R3m phase of InGaZnO$_{4}$ with silicon impurities occupying 6.25% of the gallium lattice sites (7.7×10²⁰ per cm³), crystal with Ga and Zn in separate layers, periodic array of neutral dopants, at the undoped r2SCAN lattice, no spin-orbit coupling by TASK on r2SCAN geometries (remark: not checked against measurements) → E$_{V}$(doped) − E$_{V}$(undoped) with the host cores aligned -0.042 eV, valence-band-edge spectral weight after doping 96 %, VBM weight on Si 0.0 %, ΔE$_{CBM}$ (doped minus undoped, host cores aligned) -0.065 eV, retained spectral weight at the conduction band minimum (CBM) 100 %, Si contribution to the conduction band minimum 0.7 %
N-doped SiGe (F-43m, 3.7×10²⁰ cm⁻³, 1.56% of Ge sites substituted), ordered alloy, periodic array of neutral dopants, at the undoped r2SCAN lattice, site symmetry 3m, no spin-orbit coupling by LAK on r2SCAN geometries (remark: not checked against measurements) → E$_{V}$(doped) − E$_{V}$(undoped) with the host cores aligned -0.017 eV, valence-band-edge spectral weight after doping 94 %, VBM weight on N 0.8 %, VBM spin splitting (minority − majority) -0.008 eV
GaN (P63mc) with O on 1.39% of the N sites (6.1×10²⁰ cm⁻³), periodic array of neutral dopants, at the undoped r2SCAN lattice, no spin-orbit coupling by LAK on r2SCAN geometries (remark: not checked against measurements) → E$_{V}$(doped) − E$_{V}$(undoped) with the host cores aligned -0.035 eV, valence-band-edge spectral weight after doping 99 %, VBM weight on O 0.2 %, ΔE$_{CBM}$ (doped minus undoped, host cores aligned) -0.108 eV, retained spectral weight at the conduction band minimum (CBM) 97 %, O contribution to the conduction band minimum 1.3 %
c-Si (Fd-3m) at a substitutional Al doping level of 7.7×10²⁰ cm⁻³ (atomic fraction 1.56%), periodic array of neutral dopants, at the undoped r2SCAN lattice, no spin-orbit coupling by HSE06 on r2SCAN geometries (remark: not checked against measurements) → E$_{V}$(doped) − E$_{V}$(undoped) with the host cores aligned 0.147 eV, valence-band-edge spectral weight after doping 94 %, VBM weight on Al 3.3 %, ΔE$_{CBM}$ (doped minus undoped, host cores aligned) 0.051 eV, retained spectral weight at the conduction band minimum (CBM) 99 %, Al contribution to the conduction band minimum 1.0 %
P-4m2 Si$_{3}$Ge with 2.5×10²⁰ In atoms/cm³ occupying 0.694% of the Si positions, ordered alloy, periodic array of neutral dopants, site beside 2 Si and 2 Ge, at the undoped r2SCAN lattice, site symmetry mm2, no spin-orbit coupling by TASK on r2SCAN geometries (remark: not checked against measurements; another form is close in energy, and other methods may prefer it) → E$_{V}$(doped) − E$_{V}$(undoped) with the host cores aligned 0.103 eV, valence-band-edge spectral weight after doping 81 %, VBM weight on In 4.5 %, ΔE$_{CBM}$ (doped minus undoped, host cores aligned) 0.018 eV, retained spectral weight at the conduction band minimum (CBM) 99 %, In contribution to the conduction band minimum 0.4 %
InGaZnO$_{4}$:Zr (R3m, 25% substitution on the Ga site, [Zr] = 3.1×10²¹ cm⁻³), crystal with Ga and Zn in separate layers, periodic array of neutral dopants, at the undoped r2SCAN lattice, no spin-orbit coupling by LAK on r2SCAN geometries (remark: not checked against measurements) → E$_{V}$(doped) − E$_{V}$(undoped) with the host cores aligned -0.145 eV, valence-band-edge spectral weight after doping 94 %, VBM weight on Zr 0.6 %, ΔE$_{CBM}$ (doped minus undoped, host cores aligned) 0.102 eV, retained spectral weight at the conduction band minimum (CBM) 91 %, Zr contribution to the conduction band minimum 1.7 %
SiGe (F-43m) with Al on 3.12% of the Ge sites (7.3×10²⁰ cm⁻³), ordered alloy, periodic array of neutral dopants, at the undoped r2SCAN lattice, no spin-orbit coupling by r2SCAN (remark: not checked against measurements) → E$_{V}$(doped) − E$_{V}$(undoped) with the host cores aligned 0.096 eV, valence-band-edge spectral weight after doping 97 %, VBM weight on Al 2.1 %, ΔE$_{CBM}$ (doped minus undoped, host cores aligned) 0.048 eV, retained spectral weight at the conduction band minimum (CBM) 99 %, Al contribution to the conduction band minimum 0.7 %
tetragonal SnO$_{2}$ (P42/mnm) doped with 5.7×10²⁰ cm⁻³ H (1.04% of the O sites), periodic array of neutral dopants, at the undoped r2SCAN lattice, no spin-orbit coupling by LAK on r2SCAN geometries (remark: not checked against measurements) → E$_{V}$(doped) − E$_{V}$(undoped) with the host cores aligned -0.019 eV, valence-band-edge spectral weight after doping 96 %, VBM weight on H 0.0 %, ΔE$_{CBM}$ (doped minus undoped, host cores aligned) 0.096 eV, retained spectral weight at the conduction band minimum (CBM) 97 %, H contribution to the conduction band minimum 0.9 %
4H-SiC:N (P63mc, 1.56% of Si sites, [N] = 7.6×10²⁰ cm⁻³), periodic array of neutral dopants, site beside 4 C (quasi-cubic), at the undoped r2SCAN lattice, site symmetry m, no spin-orbit coupling by TASK on r2SCAN geometries (remark: not checked against measurements; another form is close in energy, and other methods may prefer it) → E$_{V}$(doped) − E$_{V}$(undoped) with the host cores aligned 0.106 eV, valence-band-edge spectral weight after doping 76 %, VBM weight on N 2.7 %, VBM spin splitting (minority − majority) 0.089 eV, ΔE$_{CBM}$ (doped minus undoped, host cores aligned) 0.008 eV, retained spectral weight at the conduction band minimum (CBM) 86 %
Be-doped InP (F-43m, 6.1×10²⁰ cm⁻³, 3.12% of In sites substituted), periodic array of neutral dopants, at the undoped r2SCAN+rVV10 lattice, no spin-orbit coupling by r2SCAN (remark: not checked against measurements) → E$_{V}$(doped) − E$_{V}$(undoped) with the host cores aligned 0.036 eV, valence-band-edge spectral weight after doping 98 %, VBM weight on Be 0.3 %, ΔE$_{CBM}$ (doped minus undoped, host cores aligned) 0.048 eV, retained spectral weight at the conduction band minimum (CBM) 100 %, Be contribution to the conduction band minimum 0.7 %
c-Ge (Fd-3m) at a substitutional Ga doping level of 3.4×10²⁰ cm⁻³ (atomic fraction 0.781%), periodic array of neutral dopants, at the undoped r2SCAN lattice, no spin-orbit coupling, conduction band edge taken at L by LAK on r2SCAN geometries (remark: not checked against measurements) → E$_{V}$(doped) − E$_{V}$(undoped) with the host cores aligned 0.055 eV, valence-band-edge spectral weight after doping 98 %, VBM weight on Ga 1.6 %, ΔE$_{CBM}$ (doped minus undoped, host cores aligned) 0.028 eV, retained spectral weight at the conduction band minimum (CBM) 98 %, Ga contribution to the conduction band minimum 0.2 %
InGaZnO4 (R3m) with Hf on 11.1% of the Zn sites (1.4×10²¹ cm⁻³), crystal with Ga and Zn in separate layers, periodic array of neutral dopants, at the undoped r2SCAN lattice, no spin-orbit coupling by HSE06 on r2SCAN geometries (remark: not checked against measurements) → E$_{V}$(doped) − E$_{V}$(undoped) with the host cores aligned -0.194 eV, valence-band-edge spectral weight after doping 57 %, VBM weight on Hf 0.2 %, ΔE$_{CBM}$ (doped minus undoped, host cores aligned) -0.310 eV, retained spectral weight at the conduction band minimum (CBM) 99 %, Hf contribution to the conduction band minimum 1.0 %
Mg-doped InP (F-43m, 6.1×10²⁰ cm⁻³, 3.12% of In sites substituted), periodic array of neutral dopants, at the undoped r2SCAN+rVV10 lattice, no spin-orbit coupling by r2SCAN (remark: not checked against measurements) → E$_{V}$(doped) − E$_{V}$(undoped) with the host cores aligned 0.032 eV, valence-band-edge spectral weight after doping 99 %, VBM weight on Mg 0.3 %, ΔE$_{CBM}$ (doped minus undoped, host cores aligned) 0.082 eV, retained spectral weight at the conduction band minimum (CBM) 97 %, Mg contribution to the conduction band minimum 0.2 %
tetragonal SnO$_{2}$ (P42/mnm) with 6.25% of the Sn atoms replaced by As (1.7×10²¹ cm⁻³), periodic array of neutral dopants, at the undoped r2SCAN lattice, no spin-orbit coupling by TASK on r2SCAN geometries (remark: not checked against measurements) → E$_{V}$(doped) − E$_{V}$(undoped) with the host cores aligned 0.024 eV, valence-band-edge spectral weight after doping 99 %, VBM weight on As 0.0 %, ΔE$_{CBM}$ (doped minus undoped, host cores aligned) -0.585 eV, retained spectral weight at the conduction band minimum (CBM) 84 %, As contribution to the conduction band minimum 11 %
P-substituted 3C-SiC (F-43m) at a doping level of 3.0×10²¹ atoms/cm³ (6.25% of C lattice positions), periodic array of neutral dopants, at the undoped r2SCAN lattice, no spin-orbit coupling by HSE06 on r2SCAN geometries (remark: not checked against measurements) → E$_{V}$(doped) − E$_{V}$(undoped) with the host cores aligned 0.008 eV, valence-band-edge spectral weight after doping 94 %, VBM weight on P 9.8 %, ΔE$_{CBM}$ (doped minus undoped, host cores aligned) -0.285 eV, retained spectral weight at the conduction band minimum (CBM) 99 %, P contribution to the conduction band minimum 5.3 %
InGaZnO4 (R3m) with Zr on 11.1% of the In sites (1.4×10²¹ cm⁻³), crystal with Ga and Zn in separate layers, periodic array of neutral dopants, at the undoped r2SCAN lattice, no spin-orbit coupling by r2SCAN (remark: not checked against measurements) → E$_{V}$(doped) − E$_{V}$(undoped) with the host cores aligned -0.005 eV, valence-band-edge spectral weight after doping 98 %, VBM weight on Zr 0.0 %, ΔE$_{CBM}$ (doped minus undoped, host cores aligned) 0.071 eV, retained spectral weight at the conduction band minimum (CBM) 97 %, Zr contribution to the conduction band minimum 0.8 %
Ge-doped InP (F-43m, 7.3×10²⁰ cm⁻³, 3.7% of P sites substituted), periodic array of neutral dopants, at the undoped r2SCAN+rVV10 lattice, no spin-orbit coupling by TASK on r2SCAN geometries (remark: not checked against measurements) → E$_{V}$(doped) − E$_{V}$(undoped) with the host cores aligned 0.261 eV, valence-band-edge spectral weight after doping 73 %, VBM weight on Ge 15 %, ΔE$_{CBM}$ (doped minus undoped, host cores aligned) 0.063 eV, retained spectral weight at the conduction band minimum (CBM) 97 %, Ge contribution to the conduction band minimum 0.9 %
H-doped ZnO (P63mc, 6.25% of O sites substituted, 2.6×10²¹ cm⁻³), periodic array of neutral dopants, at the undoped r2SCAN lattice, site symmetry 3m, no spin-orbit coupling by LAK on r2SCAN geometries (remark: not checked against measurements; another form is close in energy, and other methods may prefer it) → E$_{V}$(doped) − E$_{V}$(undoped) with the host cores aligned -0.047 eV, valence-band-edge spectral weight after doping 77 %, VBM weight on H 0.0 %, ΔE$_{CBM}$ (doped minus undoped, host cores aligned) 0.368 eV, retained spectral weight at the conduction band minimum (CBM) 91 %, H contribution to the conduction band minimum 4.3 %
SnO2 (P42/mnm) with Se on 2.08% of the O sites (1.1×10²¹ cm⁻³), periodic array of neutral dopants, at the undoped r2SCAN lattice, site symmetry m, no spin-orbit coupling by TASK on r2SCAN geometries (remark: not checked against measurements; another form is close in energy, and other methods may prefer it) → E$_{V}$(doped) − E$_{V}$(undoped) with the host cores aligned -0.080 eV, valence-band-edge spectral weight after doping 84 %, VBM weight on Se 1.7 %, ΔE$_{CBM}$ (doped minus undoped, host cores aligned) 0.107 eV, retained spectral weight at the conduction band minimum (CBM) 97 %, Se contribution to the conduction band minimum 1.9 %
Si$_{3}$Ge (P-4m2) doped with 2.5×10²⁰ cm⁻³ phosphorus (2.08% of the Ge sites), ordered alloy, periodic array of neutral dopants, at the undoped r2SCAN lattice, no spin-orbit coupling by r2SCAN (remark: not checked against measurements) → E$_{V}$(doped) − E$_{V}$(undoped) with the host cores aligned -0.016 eV, valence-band-edge spectral weight after doping 98 %, VBM weight on P 0.3 %, ΔE$_{CBM}$ (doped minus undoped, host cores aligned) -0.036 eV, retained spectral weight at the conduction band minimum (CBM) 98 %, P contribution to the conduction band minimum 2.0 %
R3m phase of InGaZnO$_{4}$ with titanium impurities occupying 6.25% of the zinc lattice sites (7.7×10²⁰ per cm³), crystal with Ga and Zn in separate layers, periodic array of neutral dopants, at the undoped r2SCAN lattice, no spin-orbit coupling by r2SCAN (remark: not checked against measurements) → E$_{V}$(doped) − E$_{V}$(undoped) with the host cores aligned -0.071 eV, valence-band-edge spectral weight after doping 78 %, VBM weight on Ti 0.2 %, ΔE$_{CBM}$ (doped minus undoped, host cores aligned) -0.023 eV, retained spectral weight at the conduction band minimum (CBM) 99 %, Ti contribution to the conduction band minimum 0.3 %
Zn-doped GaAs (F-43m, 6.25% of Ga sites substituted, 1.4×10²¹ cm⁻³), periodic array of neutral dopants, at the undoped r2SCAN lattice, no spin-orbit coupling by TASK on r2SCAN geometries (remark: not checked against measurements) → E$_{V}$(doped) − E$_{V}$(undoped) with the host cores aligned 0.149 eV, valence-band-edge spectral weight after doping 97 %, VBM weight on Zn 3.2 %, ΔE$_{CBM}$ (doped minus undoped, host cores aligned) 0.151 eV, retained spectral weight at the conduction band minimum (CBM) 97 %, Zn contribution to the conduction band minimum 1.3 %
InGaZnO4 (R3m) with Al on 11.1% of the Zn sites (1.4×10²¹ cm⁻³), crystal with Ga and Zn in separate layers, periodic array of neutral dopants, at the undoped r2SCAN lattice, no spin-orbit coupling by TASK on r2SCAN geometries (remark: not checked against measurements) → E$_{V}$(doped) − E$_{V}$(undoped) with the host cores aligned -0.154 eV, valence-band-edge spectral weight after doping 78 %, VBM weight on Al 0.1 %, ΔE$_{CBM}$ (doped minus undoped, host cores aligned) -0.082 eV, retained spectral weight at the conduction band minimum (CBM) 100 %, Al contribution to the conduction band minimum 0.6 %
InGaZnO4 (R3m) with W on 6.25% of the In sites (7.7×10²⁰ cm⁻³), crystal with Ga and Zn in separate layers, periodic array of neutral dopants, at the undoped r2SCAN lattice, site symmetry 3m, no spin-orbit coupling by LAK on r2SCAN geometries (remark: not checked against measurements; its carriers are neither clearly free nor bound) → E$_{V}$(doped) − E$_{V}$(undoped) with the host cores aligned -0.002 eV, valence-band-edge spectral weight after doping 99 %, VBM weight on W 0.0 %, VBM spin splitting (minority − majority) 0.002 eV, ΔE$_{CBM}$ (doped minus undoped, host cores aligned) 0.013 eV, retained spectral weight at the conduction band minimum (CBM) 88 %